{"compound": "hexagonal La3AgSnS7", "space_group": "P63", "method": "r²SCAN+rVV10", "V/N [A^3/atom]": 24}
{"compound": "tetragonal BaAg2GeS4(100) surface", "space_group": "I-42m", "method": "r²SCAN", "surface formation energy [J/m^2]": 0.4}
{"compound": "Cu2HgSnTe2Se2", "space_group": "C2", "method": "r²SCAN+rVV10", "rigidity modulus [GPa]": 20, "E [GPa]": 55}
{"compound": "triclinic Mn13Fe2", "space_group": "P-1", "method": "r²SCAN", "E_f [eV per atom]": 0.0}
{"compound": "rhombohedral Al4C3", "method": "the study of doping limits (r²SCAN, against HSE06's band edges)", "EC − EF at the n-type doping limit [eV]": -0.15, "VBM-referenced Fermi energy at the hole-doping limit [eV]": 0.10}
{"compound": "monoclinic Ta2Cr2C3", "space_group": "C2/m", "method": "r²SCAN", "rigidity modulus [GPa]": 156, "E [GPa]": 379}
{"compound": "orthorhombic SrBiO2Cl", "space_group": "Cmcm", "method": "DD-r²SCANH with spin-orbit coupling", "DD-r²SCANH Eg(min. direct) − Eg(fundamental) [eV]": 0.07}
{"compound": "TmRu3B2", "space_group": "P6/mmm", "system": "(10-10) surface", "method": "RPBE", "remark": "on the TmRu side of (10−10), next to Ru and Tm", "RPBE activation energy for N2* dissociation [eV]": 1.32, "dissociative adsorption barrier of gas-phase N2 (RPBE) [eV]": 0.21, "DFT-RPBE energy of side-by-side N2 dissociation products [eV]": -0.98, "transition-state energy ETS for dissociative adsorption of N2 with the RPBE functional [eV]": 0.209}
{"compound": "tetragonal Cd4Zn11TiSe16", "space_group": "I-42m", "method": "r²SCAN", "remark": "the magnetic order is undecided", "total magnetic moment per atom [μB per atom]": 0.1}
{"compound": "Hf2ReCu", "space_group": "Fm-3m", "method": "r²SCAN", "V/N [A^3/atom]": 17}
{"compound": "La2SbO2", "space_group": "I4/mmm", "system": "(103) surface", "method": "r²SCAN", "remark": "perhaps lowered by a distortion", "surface formation energy [J/m^2]": 0.7}
{"compound": "rhombohedral Sc5SbSe4", "space_group": "R-3m", "method": "r²SCAN", "rigidity modulus [GPa]": 46, "E [GPa]": 117}
{"compound": "Ga2Hf5N3", "space_group": "R-3m", "system": "(0001) surface", "method": "the study of adsorption in HSE06+D4 (starting from r²SCAN's structures)", "CO adsorption energy (HSE06+D4) [eV]": -3.051}
{"compound": "triclinic NiIn18Mo2O36", "space_group": "P1", "method": "r²SCAN", "remark": "the magnetic order is undecided", "total magnetic moment per atom [μB per atom]": 0.0}
{"compound": "half-Heusler YPdSb", "space_group": "F-43m", "method": "r²SCAN+rVV10", "total magnetic moment per atom [μB per atom]": 0.0}
{"compound": "Mn2Pt6B", "space_group": "Fm-3m", "method": "r²SCAN", "E_f [eV per atom]": -0.5}